DFT results

Formula  System  Method  Remark  out-of-plane IR intensity per cell [km/mol]
amorphous SiO2 with 4.1 OH per nm²  band of the bend of OH bonded to Si (the highest in wavenumber of 3 such; one mode per cell) at the reacting site before the step O-H* + SiMe3(NC4H8) → O-SiMe2(NC4H8)* + CH4, 1.5 nm² cell  rev-vdW-DF2  not checked against measurements; one small patch, and a learned potential made the glass  14